First-principles data

SnS (tin monosulfide) [#44], +2.4% biaxial strain in the (010) plane, other dimensions held
functional: rev-vdW-DF2
highest zone-centre vibration of the computed cell: 125.6 cm⁻¹
energy relative to the unstrained cell: 8.676 meV/atom
mean in-plane stress, positive in tension: 2.147 GPa

CoPdSi2 [Pmn21]
functional: MACE-MPA-0 (machine-learned potential)
volume: 13.2 Å³ per atom

W3ReO12 [#229]
functional: r2SCAN
remark: doubtful
density of states within about 0.4 eV of the Fermi level: 0.130 states/eV per atom

Cd2AsH [P4/mmm]
functional: PBE
lowest optical phonon at the zone centre (negative if imaginary): -57.99 cm⁻¹

Ba2CdB6O12 [#148]
functional: HSE06@PBE
calculated smallest direct gap: 6.378 eV

WGeSi [#107]
functional: PET-OMat-S (machine-learned potential)
volume: 14.5 Å³ per atom

CoNi2Si6 [P-3m1], -0.75% biaxial strain in the (0001) plane
functional: PET-MAD-S 1.6 (machine-learned potential)
energy relative to the unstrained cell: 1.507 meV/atom
mean in-plane stress, positive in tension: -2.599 GPa

MnFeCo6 [P4/mmm], at 3 GPa
functional: PBEsol
magnetic moment: 0.67 μB per atom

Hf2NbO6 [P-3m1], +1.5% uniaxial strain along [1-100]
functional: PBEsol
volume: 10.4 Å³ per atom

Cd4Hg2SSe5 [#156]
functional: r2SCAN
remark: doubtful
calculated band gap: 0.26 eV

Cu2SnS3 [Cc]
functional: PBEsol
shortest distance from Cu to its first shell of neighbours: 2.271 Å
longest distance from Cu to its first shell of neighbours: 2.299 Å

V6PtPd [#123], -1% biaxial strain in the (001) plane
functional: PBE
lattice constant a: 4.117 Å
lattice constant c: 6.531 Å
density: 9.107 g/cm³
mean distance to the nearest neighbour: 2.627 Å
shortest distance from Pd to its first shell of neighbours: 2.629 Å
longest distance from Pd to its first shell of neighbours: 3.265 Å